Simulation summary

CuAu-ordered InGaSb2 (space group P-4m2) | revPBE (remark: doubtful: it includes the strain energy of another functional's geometry) | mixing enthalpy with respect to F-43m InSb and F-43m GaSb: 14.28 meV atom⁻¹